[HSE06 ΔSCF on r2SCAN geometries] bixbyite indium oxide, Al–Hf defect pair (Al(In)–Hf(In)), charge +1, on the In site with 6 O at 2.18 Å and the In site with 6 O at 2.13 to 2.23 Å, atom: Al with 6 O at 1.97 to 2.05 Å, part of the defect (remark: such values missed their lab check, which had only other elements): Al 2p core-level shift with respect to Al_In in the 0 charge state = 0.36 eV
[HSE06 ΔSCF on r2SCAN geometries] HfZrO4 (space group Pc), Al on Zr's site next to La on Hf's site, polar orthorhombic phase, Hf and Zr in alternate (001) planes, charge -2, atom: Al with 5 O at 1.81 to 2.01 Å, part of the defect (remark: such values missed their lab check, which had only other elements): Al 2p core-level shift with respect to Al_Hf in the -1 charge state = -0.23 eV
[r2SCAN ΔSCF] cubic yttrium oxide, Al–O defect pair (Al(Y)–O(i)), charge -2, on the Y site with 6 O at 2.25 to 2.33 Å, atom: Al with 4 O at 1.75 to 1.83 Å, part of the defect (remark: such values missed their lab check, which had only other elements): Al 2p core-level shift with respect to Al_Y in the 0 charge state = -0.88 eV, initial-state contribution to the Al 2p core-level shift relative to substitutional Al on the Y site in charge state 0 = -0.92 eV, final-state contribution to the Al 2p core-level shift relative to Al on the Y site in charge state 0 = 0.04 eV
[PBEsol ΔSCF on r2SCAN geometries] non-crystalline HfO2 confined between the (001) faces of two Ti3AlC electrodes, Al atom (bonded to 1 O at 1.85 Å and 6 Ti at 2.73 to 2.85 Å; bonded to the added O; 0.3 Å into the electrode from the electrode's outer plane) at interstitial O (1.2 Å outside the electrode's outer plane) in a stack (remark: atoms' shifts narrowly missed their lab check; one small model of the interface; includes a wider rearrangement of the stack; the stack's own moments are left out; the frozen core made Al's shifts 12% off in test molecules): Al 2p core-level shift relative to the same atom in the defect-free structure = 0.56 eV, Al 2p chemical shift due to initial-state effects, relative to the same atom in the defect-free system = 0.43 eV, screening part of the defect-induced Al 2p core-level shift (same atom, with vs. without the defect) = 0.13 eV
[HSE06 ΔSCF] a-HfO2-coated a-Al2O3, Al atom (bonded to 5 O at 1.78 to 1.98 Å; 6.4 Å from the defect's centre; 2.1 Å into the amorphous Al2O3 from the interface) at interstitial H (charge -1; 2.3 Å into the amorphous HfO2 from the interface) in a stack (remark: atoms' shifts narrowly missed their lab check; one small model of the interface; the frozen core made Al's shifts 12% off in test molecules): Al 2p core-level shift relative to the same atom in the defect-free structure = -0.12 eV
[HSE06 ΔSCF] a-Al2O3-coated a-InGa3Zn2O8, Al atom (bonded to 5 O at 1.78 to 2.02 Å; 4.0 Å from the defect's centre; 0.1 Å into the amorphous InGa3Zn2O8 from the interface) at an O vacancy with added S (charge +6; 0.3 Å into the amorphous InGa3Zn2O8 from the interface) in a stack (remark: atoms' shifts narrowly missed their lab check; one small model of the interface; includes a wider rearrangement of the stack; an unsure alignment; atoms move off their sites; the passivant doesn't stay bonded at the defect; the frozen core made Al's shifts 12% off in test molecules; includes this model's interface dipole): Al 2p CLS vs. mean BE inside defect-free a-Al2O3 = 0.65 eV
[r2SCAN ΔSCF] rhombohedral perovskite lanthanum aluminate, vacancy–vacancy defect pair (V(O)–V(O)), charge +2, atom: Al with 4 O at 1.83 to 1.91 Å, 1.9 Å from the defect (remark: such values missed their lab check, which had only other elements): Al 2p core-level shift relative to the perfect crystal = -0.65 eV, initial-state term of ΔEB(Al 2p) (defective minus perfect crystal) = 0.03 eV, final-state contribution to the Al 2p core-level shift relative to the perfect crystal = -0.68 eV
[r2SCAN ΔSCF on HSE06 geometries] Al2O3 on Al0.25Ga0.75N(0001), Al atom (bonded to 1 H at 1.78 Å, 3 O at 1.83 to 2.17 Å and 1 N at 1.91 Å; 1.9 Å from the defect's centre; 1.1 Å into the amorphous Al2O3 from the interface at the N face (000-1) of Al0.25Ga0.75N) at an O vacancy (charge 0; 1.7 Å into the amorphous Al2O3 from the interface at the N face (000-1) of Al0.25Ga0.75N) in a stack (remark: atoms' shifts narrowly missed their lab check; one small model of the interface; the glass has partly ordered; atoms move off their sites; a bond of the stack has broken; the frozen core made Al's shifts 12% off in test molecules; includes this model's interface dipole): Al 2p binding energy shift referenced to the average in the interior of defect-free Al0.25Ga0.75N = 1.67 eV
[r2SCAN ΔSCF on HSE06 geometries] a-Al2O3-coated a-InGaZn4O7, Al atom (bonded to 3 O at 1.76 to 1.78 Å and 1 N at 1.89 Å; bonded to the added N; 5.2 Å into the amorphous Al2O3 from the interface) at an O vacancy with added N (charge +1; 5.3 Å into the amorphous Al2O3 from the interface) in a stack (remark: atoms' shifts narrowly missed their lab check; one small model of the interface; the frozen core made Al's shifts 12% off in test molecules): Al 2p core-level shift relative to the same atom in the defect-free structure = 0.09 eV
[HSE06 ΔSCF] epitaxial Al0.25Ga0.75As constrained to the in-plane lattice of its GaAs(001) substrate, Al atom (bonded to 1 Ga at 2.41 Å and 3 As at 2.46 Å; bonded to the added Ga; 3.5 Å into the Al0.25Ga0.75As from the interface) at Ga on As's site (charge -1; spin moment 1 μB; 4.9 Å into the Al0.25Ga0.75As from the interface) in a stack (remark: atoms' shifts narrowly missed their lab check; one small model of the interface; the alloy is an ordered stand-in; the mean of any spin-split line; not converged with the cell's size; the frozen core made Al's shifts 12% off in test molecules): Al 2p core-level shift relative to the same atom in the defect-free structure = -1.07 eV
[PBEsol ΔSCF on r2SCAN geometries] cubic diamond (carbon), Al–S defect pair (Al(C)–S(C)), charge +1, atom: Al with 6 C at 1.73 to 2.16 Å and 1 S at 2.06 Å, part of the defect (remark: such values missed their lab check, which had only other elements; one k-point can split like atoms by about 0.3 eV): Al 2p core-level shift with respect to Al_C in the -1 charge state = 3.25 eV
[PBEsol ΔSCF on r2SCAN geometries] amorphous Al2O3 between TaN(001) electrodes, Al atom (bonded to 5 O at 1.84 to 2.15 Å and 1 N at 2.00 Å; 1.9 Å into the amorphous Al2O3 from the electrode's outer plane) in a stack (remark: atoms' shifts narrowly missed their lab check; one small model of the interface; the stack has a lower, rebuilt form; the shift's zero is unsure by a few tenths of an eV; the frozen core made Al's shifts 12% off in test molecules): Al 2p CLS vs. mean BE in a-Al2O3 at 3–5.5 Å from the metal = -0.80 eV, initial-state term of ΔEB(Al 2p) relative to the mean EB at 3–5.5 Å from the metal in the a-Al2O3 = -0.50 eV, Al 2p final-state shift vs. the mean BE in a-Al2O3 at 3–5.5 Å from the metal = -0.30 eV
[r2SCAN ΔSCF] zinc-blende ZnS (space group F-43m, #216), Ag–Al defect pair (Ag(Zn)–Al(Zn)), charge 0, atom: Al with 4 S at 2.23 to 2.28 Å, part of the defect (remark: such values missed their lab check, which had only other elements): Al 2p core-level shift with respect to Al_Zn in the +1 charge state = -0.49 eV, initial-state contribution to the Al 2p core-level shift relative to substitutional Al on the Zn site in charge state +1 = -0.48 eV, final-state contribution to the Al 2p core-level shift relative to Al on the Zn site in charge state +1 = -0.01 eV
[PBEsol ΔSCF on HSE06 geometries] a-ZrO2-coated a-Al2O3, Al atom (bonded to 4 O at 1.74 to 1.81 Å; 2.8 Å from the defect's centre; 1.7 Å into the amorphous Al2O3 from the interface) at an O vacancy (charge 0; 0.9 Å into the amorphous Al2O3 from the interface) in a stack (remark: atoms' shifts narrowly missed their lab check; one small model of the interface; includes a wider rearrangement of the stack; the frozen core made Al's shifts 12% off in test molecules): Al 2p CLS vs. mean BE inside defect-free a-Al2O3 = 0.11 eV, Al 2p ΔBE (initial-state part, ref. mean BE inside a-Al2O3 without the defect) = 0.34 eV, total minus initial-state Al 2p BE shift, both measured from the mean line inside the amorphous Al2O3 with the defect absent = -0.23 eV
[HSE06 ΔSCF] a-Al2O3-coated a-SiO2, Al atom (bonded to 3 O at 1.79 to 1.89 Å and 1 Al at 2.73 Å; 1.5 Å from the defect's centre; 2.1 Å into the amorphous Al2O3 from the interface) at an O vacancy (charge 0; 2.6 Å into the amorphous Al2O3 from the interface) in a stack (remark: atoms' shifts narrowly missed their lab check; one small model of the interface; the frozen core made Al's shifts 12% off in test molecules): Al 2p core-level shift relative to the same atom in the defect-free structure = -0.97 eV
[r2SCAN ΔSCF] corundum (alumina), F–Hf defect pair (F(O)–Hf(Al)), charge -2, atom: Al with 1 F at 1.82 Å and 5 O at 1.96 to 2.10 Å, 1.8 Å from the defect (remark: such values missed their lab check, which had only other elements): Al 2p core-level shift relative to the perfect crystal = -1.91 eV, initial-state term of ΔEB(Al 2p) (defective minus perfect crystal) = -1.18 eV, final-state contribution to the Al 2p core-level shift relative to the perfect crystal = -0.73 eV
[HSE06 ΔSCF on r2SCAN geometries] wurtzite AlN (space group P63mc), Li on Al's site next to a vacancy of N, charge -1, atom: Al with 3 N at 1.89 to 1.90 Å, 1.9 Å from the defect (remark: such values missed their lab check, which had only other elements): Al 2p core-level shift relative to the perfect crystal = -0.21 eV
[HSE06 ΔSCF] Si3N4 on the polar faces of Al0.25Ga0.75N, Al atom (bonded to 3 N at 1.87 to 1.88 Å and 1 Se at 2.38 Å; bonded to the added Se; 1.0 Å into the Al0.25Ga0.75N from the interface at the metal face (0001) of Al0.25Ga0.75N) at an N dangling bond (backed by two Si and one Al) with Se in place of the N (charge 0; 1.4 Å into the amorphous Si3N4 from the interface at the metal face (0001) of Al0.25Ga0.75N) in a stack (remark: atoms' shifts narrowly missed their lab check; one small model of the interface; the frozen core made Al's shifts 12% off in test molecules): Al 2p core-level shift relative to the same atom in the defect-free structure = -0.40 eV
[r2SCAN ΔSCF on HSE06 geometries] a-Al2O3-coated a-InGaZnO4, Al atom (bonded to 5 O at 1.78 to 1.93 Å; 4.7 Å from the defect's centre; 1.1 Å into the amorphous Al2O3 from the interface) at an O vacancy with added N (charge +5; 1.9 Å into the amorphous InGaZnO4 from the interface) in a stack (remark: atoms' shifts narrowly missed their lab check; one small model of the interface; includes a wider rearrangement of the stack; an unsure alignment; atoms move off their sites; the passivant doesn't stay bonded at the defect; the frozen core made Al's shifts 12% off in test molecules): Al 2p core-level shift relative to the same atom in the defect-free structure = 0.95 eV
[HSE06 ΔSCF] Al2O3 on (0001) GaN, Al atom (bonded to 4 O at 1.75 to 1.89 Å; 2.4 Å from the defect's centre; 2.2 Å into the amorphous Al2O3 from the interface at the Ga face (0001) of GaN) at an O vacancy with added H (charge +1; 0.7 Å into the amorphous Al2O3 from the interface at the Ga face (0001) of GaN) in a stack (remark: atoms' shifts narrowly missed their lab check; one small model of the interface; the glass has partly ordered; the frozen core made Al's shifts 12% off in test molecules): Al 2p core-level shift relative to the same atom in the defect-free structure = 1.01 eV
[PBEsol ΔSCF on HSE06 geometries] Al2O3-covered 4H-SiC(0001), Al atom (bonded to 3 O at 1.81 to 1.91 Å and 1 Al at 2.48 Å; 1.9 Å from the defect's centre; 5.0 Å into the amorphous Al2O3 from the interface at the C face (000-1) of 4H-SiC) at an O vacancy (charge 0; 5.3 Å into the amorphous Al2O3 from the interface at the C face (000-1) of 4H-SiC) in a stack (remark: atoms' shifts narrowly missed their lab check; one small model of the interface; the frozen core made Al's shifts 12% off in test molecules): Al 2p CLS vs. mean BE inside defect-free a-Al2O3 = -0.70 eV, Al 2p ΔBE (initial-state part, ref. mean BE inside a-Al2O3 without the defect) = -0.20 eV, total minus initial-state Al 2p BE shift, both measured from the mean line inside the amorphous Al2O3 with the defect absent = -0.50 eV
[HSE06 ΔSCF on r2SCAN geometries] zinc-blende aluminum arsenide (space group F-43m, #216), vacancy–H defect pair (V(As)–H(i)), charge 0, atom: Al with 1 H at 1.84 Å and 3 As at 2.43 to 2.53 Å, 1.8 Å from the defect (remark: such values missed their lab check, which had only other elements; one k-point can split like atoms by about 0.3 eV): Al 2p core-level shift relative to the perfect crystal = 0.59 eV
[r2SCAN ΔSCF on HSE06 geometries] Al2O3 on In0.5Ga0.5As(001) (As-term.), Al atom (bonded to 4 O at 1.72 to 1.84 Å; bonded to the added O; 1.0 Å into the amorphous Al2O3 from the interface) at an As dangling bond (backed by one Al, one Ga and one In) with O in place of the As (charge 0; 0.7 Å into the In0.5Ga0.5As from the interface) in a stack (remark: atoms' shifts narrowly missed their lab check; one small model of the interface; the alloy is an ordered stand-in; the frozen core made Al's shifts 12% off in test molecules): Al 2p CLS vs. mean BE inside defect-free a-Al2O3 = -1.03 eV
[HSE06 ΔSCF on r2SCAN geometries] hexagonal boron nitride, Al–B defect pair (Al(B)–B(N)), at the measured lattice, charge 0, atom: Al with 3 N at 1.80 to 2.08 Å and 1 B at 2.09 Å, part of the defect (remark: such values missed their lab check, which had only other elements): Al 2p core-level shift with respect to Al_B in the 0 charge state = 0.47 eV